DFT results

crystal	space group	system	functional	largest paramagnetic-state d-shell local moment at long times [μB]	maximum instantaneous local moment of a d shell [μB]	m*/m$_{band}$
CoPt3Ni3	R3m	(11-20) surface, 4.0 Å film	PBEsol+DMFT	1.711	1.959	3.205